r²SCAN run on low-density amorphous InGaZnO4 (4.75 g/cm³), Ga atom (bonded to 4 O; 3.09 Å from the defect) at interstitial H (charge -1; as H on metal; nearest metals Ga at 1.7 Å, Zn at 1.8 Å, Ga at 3.1 Å, In at 3.4 Å and In at 3.5 Å) (remark: such values missed their lab check; a learned potential made the glass; usually not the lowest form at this charge) finished: ⁷¹Ga NMR quadrupolar coupling parameter C_Q = 21.1 MHz, EFG tensor asymmetry = 0.48